[r2SCAN+SOC] MgScY2 (P4mm), Mg_Sc^{×} defect, 32-atom cell: density of states N(E) averaged over approximately EF ± 0.4 eV = 1.304 states/eV per atom
[LDA] B2GaIr5Mg2 (P4/mbm), In_Ga defect, 1 in 4 (remark: doubtful): density of states N(E) averaged over approximately EF ± 0.4 eV = 0.315 states/eV per atom
[PBEsol] Mo2S7Sn2Te (Cm), Ta_Mo defect, 1 in 6: density of states N(E) averaged over approximately EF ± 0.4 eV = 0.390 states/eV per atom
[PBEsol] Ca3Cu2O5 (Immm): density of states N(E) averaged over approximately EF ± 0.4 eV = 0.191 states/eV per atom
[WC] La2Mn3P4Rh (P-4m2), Cu_Mn defect (site 3 of 3), 1 in 9 (remark: doubtful: the cells may be in different spin or electronic states, so their differences needn't come from the stated change): density of states N(E) averaged over approximately EF ± 0.4 eV = 0.799 states/eV per atom, cell spin magnetic moment = 16.8 μ_B
[r2SCAN] TiVGe (I4/mmm), neutral Ge vacancy, 30-atom cell: density of states N(E) averaged over approximately EF ± 0.4 eV = 0.671 states/eV per atom
[r2SCAN] BiSb5Sr8 (I-4), V_Sb^{×} defect (site 2 of 2), 28-atom cell: density of states N(E) averaged over approximately EF ± 0.4 eV = 0.433 states/eV per atom
[LDA] VPt3Te8 (P-3m1): density of states N(E) averaged over approximately EF ± 0.4 eV = 0.541 states/eV per atom, spin polarization near the Fermi level = 40.81 %, max. atomic spin moment ms = 1.703 μ_B
[PBEsol] CoGe2Ni3Si2Y2 (I212121): density of states N(E) averaged over approximately EF ± 0.4 eV = 0.545 states/eV per atom, spin polarization near the Fermi level = 1.18 %, max. atomic spin moment ms = 0.429 μ_B, mixing enthalpy with respect to P-4m2 Y2CoNi3Ge4 and P-4m2 Y2CoNi3Si4 = 5.073 meV atom⁻¹
[HSE03] nickel monosilicide (NiSi) (Pmmn), Ga_Si defect, 1 in 16: density of states N(E) averaged over approximately EF ± 0.4 eV = 0.199 states/eV per atom
[GAM] MoNb2Ta2W7 (P3m1): density of states N(E) averaged over approximately EF ± 0.4 eV = 0.536 states/eV per atom
[HSEsol] AsC2InTa4 (P-6m2), V_In^{×} defect, 32-atom cell: density of states N(E) averaged over approximately EF ± 0.4 eV = 0.302 states/eV per atom
[PBEsol] MgLaSn2 (I-42m), Au substituting for Mg, 1 in 8: density of states N(E) averaged over approximately EF ± 0.4 eV = 0.359 states/eV per atom
[N12] Au3Pd12Sb (P4/mmm): density of states N(E) averaged over approximately EF ± 0.4 eV = 1.081 states/eV per atom
[r2SCAN] AlAs6Ga3In4N2 (Cm): density of states N(E) averaged over approximately EF ± 0.4 eV = 0.046 states/eV per atom, mixing enthalpy with respect to Pmm2 In2Al2NAs3 and Pmm2 In2Ga2NAs3 = 0.699 meV atom⁻¹
[SG4] Ag2CuSnS4 (I-4): density of states N(E) averaged over approximately EF ± 0.4 eV = 0.565 states/eV per atom
[HSE06] AgAl3Ni2 (P4/mmm), V_Al^{×} defect (8-fold site), 24-atom cell: density of states N(E) averaged over approximately EF ± 0.4 eV = 0.304 states/eV per atom
[GAM] Al3NbTi2 (Cmmm), In_Al defect (next to 4 Al, 2 Nb and 6 Ti), 1 in 18: density of states N(E) averaged over approximately EF ± 0.4 eV = 0.700 states/eV per atom
[SOGGA11] N4YZr4 (I4/m), C_N defect, 1 in 16: density of states N(E) averaged over approximately EF ± 0.4 eV = 0.344 states/eV per atom
[PBEsol] Ta6VMo5C2N6 (Cm), close pair: density of states N(E) averaged over approximately EF ± 0.4 eV = 0.460 states/eV per atom
[r2SCAN] CdCo3N (Pm-3m), C_N defect, 1 in 7: density of states N(E) averaged over approximately EF ± 0.4 eV = 0.545 states/eV per atom, spin polarization near the Fermi level = -61.50 %, cell spin magnetic moment = 28.84 μ_B, max. atomic spin moment ms = 1.578 μ_B
[LDA] AgAlY (P-62m): density of states N(E) averaged over approximately EF ± 0.4 eV = 0.610 states/eV per atom
[HISS] Sc8SeSi3Te4 (R-3m), V_Sc^{×} defect (next to 3 Si and 3 Te), 32-atom cell: density of states N(E) averaged over approximately EF ± 0.4 eV = 0.213 states/eV per atom
[r2SCAN-L] Co3Ni5Pd2 (Cm): density of states N(E) averaged over approximately EF ± 0.4 eV = 1.207 states/eV per atom, spin polarization near the Fermi level = -72.71 %, max. atomic spin moment ms = 1.907 μ_B
[LDA] Co3GeNi3Si5 (Pmm2): density of states N(E) averaged over approximately EF ± 0.4 eV = 0.469 states/eV per atom, spin polarization near the Fermi level = -15.42 %, max. atomic spin moment ms = 0.383 μ_B
[PBEsol] Bi2Ca4Sb (I-42d): density of states N(E) averaged over approximately EF ± 0.4 eV = 0.586 states/eV per atom
[LDA] Cu10ISn5Te14 (P1) (remark: doubtful: the average over energy may be far from the value at the Fermi level itself, and can even change the other way): density of states N(E) averaged over approximately EF ± 0.4 eV = 0.290 states/eV per atom
[LDA] RhZnBi4 (P4/mmm) (remark: doubtful): density of states N(E) averaged over approximately EF ± 0.4 eV = 0.394 states/eV per atom
[rVV10] ordered TaSe0.75S1.25 (Cm): density of states N(E) averaged over approximately EF ± 0.4 eV = 0.497 states/eV per atom, mixing enthalpy with respect to R-3m TaS2 and R-3m TaSe2 = 0.391 meV atom⁻¹
[optB88-vdW] P2Ru2Yb (I4/mmm): density of states N(E) averaged over approximately EF ± 0.4 eV = 0.327 states/eV per atom
[r2SCAN] Ir6TaW (P-6m2), V_Ir^{×} defect (site 1 of 2), 24-atom cell: density of states N(E) averaged over approximately EF ± 0.4 eV = 0.457 states/eV per atom
[HSE06] NbTa11 (Cmmm): density of states N(E) averaged over approximately EF ± 0.4 eV = 1.075 states/eV per atom